Formula, Symmetry, System, Method, Remark, Result
PuH2, Fm-3m, "neutral C interstitial, 24-atom cell", r2SCAN meta-GGA, not the ground state, DOS near EF (about ±0.4 eV) 0.889 states/eV per atom; DOS spin polarization near EF 86.78 %; net μ_spin per cell 42.45 μ_B; largest local spin magnetic moment μ_spin 4.365 μ_B
Ag2Cu3F8, C2/m, "(110) surface, 5.1 Å film", HSE06 hybrid DFT, -, E_vac − E_CBM 4.01 eV
aluminum telluride Al2Te5, "I4/m, #87", -, r2SCAN meta-GGA, -, enthalpy of formation -0.40 eV/atom
HfS2Cl2, -, "substitutional Te on the Cl site (Te_Cl) in a sheet, 1 in 12", TASK, -, net μ_spin per cell 1 μ_B; largest local spin magnetic moment μ_spin 0.512 μ_B